First-principles data

Within HSE06 on r2SCAN+rVV10 geometries, Ge-substituted Pca2₁ Hf0.5Zr0.5O2, 6.25% of cation sites ((001) film, in-plane biaxial strain +1%, a single quasi-random Hf15Zr15Ge2O64 configuration) (remark: not checked against measurements) is found to have a calculated energy band gap (counting any defect levels) of 5.59 eV.